{"compound": "gas-phase abstraction WH2Cp2 + NH2 → WHCp2 + NH3", "method": "PBE0-D3(BJ)//ωB97X-D3(BJ)", "remark": "the same calculation in ωB97M-V missed its lab check on transition metals' reaction enthalpies; strong spin-orbit coupling is left out", "enthalpy of reaction at 298 K [kJ mol⁻¹]": -138.6}
{"compound": "substitutional In on an Al site near the amorphous Al2O3/amorphous InGaZnO4 interface", "system": "1.4 Å into the amorphous Al2O3 from interface 1, at a site bonded to 4 O, Fermi level at the VBM of amorphous InGaZnO4, against tetragonal In and fcc Al", "method": "HISS", "remark": "one site in one model; a hybrid's energy for a metal is a doubtful reference; not checked against measurements", "defect formation energy in charge state 0 [eV]": 4.14}
{"compound": "SiMe3Cl adsorbed on α-cristobalite SiO2(101) with 4.9 F per nm²", "system": "molecular adsorption, coverage 0.61 nm⁻²", "method": "RPA@PBEsol//r2SCAN+rVV10", "remark": "not checked against measurements", "adsorption energy E_ads (negative = exothermic) [eV]": -0.31}
{"compound": "Si(100)-(2×1), with one Cl on each dimer atom", "system": "reaction GeH4 → GeH3* + H* (opening one of the surface's Si-Si bonds), 1.18 nm² cell", "method": "optB88-vdW//r2SCAN+rVV10", "remark": "r2SCAN+rVV10 missed its lab check on barriers; an approximate top, which may be no true saddle", "transition-state energy relative to the adsorbed state [eV]": 2.03, "E_TS relative to the separated reactants [eV]": 1.84}
{"compound": "cubic aluminum (Al)", "space_group": "Fm-3m", "system": "Sn_Al at the ISF on the (111) plane, ΔE = E(site) − E(bulk site)", "method": "RPBE on rescaled r2SCAN geometries (VASP)", "remark": "not checked against measurements", "relative energy of the site with local hexagonal stacking at a distance of 1.2 Å from the middle of the fault [eV]": -0.089, "site energy at 3.5 Å from the fault center (cubic stacking) [eV]": -0.013}
{"compound": "amorphous phase of In-Ga-Zn-O with 1:1:2 cation stoichiometry", "system": "O atom (bonded to 1 Ga and 2 Zn; 3.71 Å from the defect) at interstitial H (charge -1; as a hydroxyl; nearest metals Ga at 2.3 Å, Zn at 2.4 Å, Zn at 2.5 Å, Ga at 2.6 Å and In at 2.8 Å)", "method": "DFT-r2SCAN", "remark": "such values missed their lab check; a learned potential made the glass; metals trap two of the electrons, and in HSE06 such forms are almost never as stable as charge +1; includes a lasting rearrangement of the glass; the sign means little, as η is near 1", "¹⁷O C_Q [MHz]": 4.58, "EFG asymmetry parameter η": 0.96}
{"compound": "the gas-phase dissociation ZnMe(SMe)⁺ → Zn(SMe)⁺ + CH3", "method": "ωB97M-V//ωB97X-D3(BJ)", "remark": "not checked against measurements", "energy change on dissociation at 0 K [eV]": 2.35}
{"compound": "bare W(110)", "system": "N atom (in C4H12N2Sn; bonded to 2 C and Sn, and to W of the surface) of reacted Sn(NMe2)4 (split into C4H12N2Sn (on W) and 2 × C2H6N (on W)), coverage 0.88 per nm²", "method": "RPBE ΔSCF on r2SCAN+rVV10 geometries", "remark": "its lab check passed, but had no case like this; other products may be lower", "binding energy E_b of the nitrogen 1s level with respect to the Fermi energy after calibration to one experimental line [eV]": 398.52}
{"compound": "CHCHCHCHC(ads) → CHCHCH(ads) + CHC(ads) on mixed-terminated (Al/Ni) NiAl(110)", "method": "harmonic transition-state theory on r2SCAN+rVV10//rev-vdW-DF2", "remark": "the same calculation in rev-vdW-DF2 missed its lab check on barriers", "log10 of the forward rate constant in s⁻¹ at 200 °C": 0.1, "log10 of the forward rate constant in s⁻¹ at 300 °C": 2.3, "log10 of the forward rate constant in s⁻¹ at 400 °C": 3.9, "log10 of the reverse rate coefficient in s⁻¹ per surface site at 300 °C, for unit coverages of the reacting species": 5.7}
{"compound": "gas-phase ion-pair formation e⁻ + Mo(NtBu)2Me2 → Mo(NtBu)Me2⁻ + NtBu⁺ (rearranged) + e⁻", "method": "ωB97M-V//ωB97X-D3(BJ)", "remark": "not checked against measurements; a ground state's spin is unsure", "E_th (thermochemical, 0 K) [eV]": 10.12}
{"compound": "(CH3)2NNH2 adsorbed on Rh(111)", "method": "RPBE//rev-vdW-DF2", "remark": "the same calculation in rev-vdW-DF2 missed its lab check", "E_ads (negative if bound) [eV]": -0.36, "reaction energy to form it from the gases CH4, NH3 and H2 [eV]": 3.55}
{"compound": "gaseous AlH2I", "system": "10 Pa in N2 diluent (100 Pa)", "method": "unimolecular rate theory on PBE0-D3(BJ)", "remark": "the same calculation in ωB97M-V missed its lab check on main-group rates", "log10 of the total unimolecular decomposition rate constant in s⁻¹ at 100 °C, one-step channels": -25.3, "log10 of the total unimolecular decomposition rate constant in s⁻¹ at 200 °C, one-step channels": -17.6, "log10 of the total unimolecular decomposition rate constant in s⁻¹ at 300 °C, one-step channels": -12.6, "log10 of the total unimolecular decomposition rate constant in s⁻¹ at 400 °C, one-step channels": -9.1, "temperature at which the total single-step unimolecular decomposition rate constant reaches 0.01 s⁻¹ [°C]": 790}
{"compound": "magnesium–technetium neutral-atom pair in isolation", "system": "lowest-lying state found, central collision (b = 0), energy in the centre-of-mass frame", "method": "scalar-relativistic ωB97M-V", "remark": "not checked against measurements", "distance of closest approach r_0 at E = 1 eV [Å]": 2.086, "distance of closest approach r_0 at E = 3 eV [Å]": 1.831, "distance of closest approach r_0 at E = 10 eV [Å]": 1.542, "distance of closest approach r_0 at E = 30 eV [Å]": 1.270, "distance of closest approach r_0 at E = 100 eV [Å]": 0.987, "distance of closest approach r_0 at E = 300 eV [Å]": 0.728}
{"compound": "Sn_Si in Mo3Si(110) (Si termination, depth 3.2 Å)", "method": "r2SCAN+rVV10 on rescaled rev-vdW-DF2 geometries", "remark": "the same calculation in rev-vdW-DF2 missed its lab check on pure metals", "substitutional defect formation energy with chemical potentials from solid α-Sn and solid Si [eV]": 1.74}
{"compound": "gaseous (tert-butylimido)tris(diethylamido)niobium (Nb(NtBu)(NEt2)3)", "system": "N atom (bonded to 2 C and Nb; one of 3 alike), molecule in vacuo", "method": "r2SCAN on r2SCAN+rVV10 geometries", "initial-state Bader charge of N (no core hole) [e]": -1.26, "Bader charge of N with the core hole (hole charge included) [e]": -1.19, "peak-to-peak variation of the initial-state nitrogen 1s shift among like atoms [eV]": 0.27}
{"compound": "Cl interstitial in amorphous InGaZnO4 (cooling rate 270 K/ps)", "system": "at a site where it rests at charge -1 as a chloride ion, with Cl bonded to Zn at 2.47 Å, Zn at 2.52 Å, Ga at 2.53 Å, Fermi level at the conduction band minimum, against ½Cl2", "method": "HISS", "remark": "a learned potential made the glass; not checked against measurements; one site in one model", "formation energy in charge state -1 [eV]": -1.05}